DFT results

CuAu3Ga (P-1) by DFT (r2SCAN) → ΔHf -0.08 eV per atom
MnNi3 (Pmmn) by DFT (r2SCAN) → ΔHf -0.13 eV per atom